Computed values

When AuAgS4 (P2/c) is calculated with r2SCAN (remark: doubtful: two programs disagree under PBEsol), the optical transition energy (median) is 2.259 eV.